First-principles data

With PBEsol, we obtain for fcc La in No. 225 a lattice parameter a of 5.151 Å, a calculated density of 6.750 g/cm^3, a mean distance to the closest neighbouring atom of 3.642 Å and an average distance d_avg from La to the 12 nearest atoms of 3.642 Å. As measured, La (Fm-3m) has a = 5.304 Å (β (fcc, A1), phase stable above 310 C) and a density of 6.15 g/cm³ (fcc, 293 K).
Calculations on substitutional antimony on the magnesium site in MgIn2HfO6 in No. 164 (1/4 substitution) with r2SCAN yield a lattice parameter a of 3.503 Å, a lattice parameter c of 12.17 Å, a ⟨d⟩ from the doped site to its 6 NNs of 2.341 Å and a per-atom volume change ΔV/V_0 of 2.119 %.
Calculations on NbWTe4 in No. 8 with rVV10 yield a lattice parameter a of 14.10 Å, a b of 3.682 Å, a lattice parameter c of 6.355 Å, a calculated density of 8.018 g/cm^3, a mean distance to the closest neighbouring atom of 2.779 Å and a β (conventional cell) of 98.81 degrees.
Calculations on substitutional indium on the platinum site in ZrPtSe4 in No. 164 (1/4 substitution) with PBE+D3(BJ) yield a lattice parameter a of 3.754 Å, a lattice parameter c of 11.25 Å, a ⟨d⟩ from the doped site to its 6 NNs of 2.703 Å and a per-atom volume change ΔV/V_0 of 2.932 %.